Calculated properties

Q: What does r²SCAN+rVV10 give for atomic Cl adsorbed on bare β-Mo2N(001) (coverage 0.69 per nm²) (remark: the surface is metastable, as it has a lower form; a bond of the surface opens)?
A: The shortest Cl(adsorbate)-Mo(surface) bond length is 2.55 Å.

Q: What does rev-vdW-DF2 give for Cl adatom on Mo(321) precovered with 9.0 Cl atoms per nm² (surface cell area 1.11 nm²) (remark: the layer rearranges into a higher form than its reference, and a lower one may exist)?
A: The shortest adsorbate-to-substrate Cl–Mo bond distance is 2.41 Å.

Task: estimate the rev-vdW-DF2 result for CH3Cl adsorbed on the (110) facet of Mo5Si3 with Si as the terminating layer.
Answer: shortest adsorbate-to-substrate Cl–Mo bond distance 2.57 Å, longest C–H bond in the adsorbed species 1.10 Å and C–Cl bond length in the adsorbate 1.85 Å